formula	symmetry	theory	result
YPd8Cu4	I4/mmm	r2SCAN	V_zz at the Y nucleus -0.94 ×10²¹ V/m²; EFG asymmetry parameter η at the Y site 0.00; V_zz at the Cu nucleus 1.85 ×10²¹ V/m²; EFG asymmetry parameter η at the Cu site 0.18; size of the Cu NMR quadrupolar coupling C_Q 9.85 MHz; highest Cu NQR frequency 4.95 MHz
AuTi₂V	No. 131	r2SCAN	volume dependence of the magnetic moment, ∂ln m/∂ln V 2.01; modulus of hydrostatic compression 146 GPa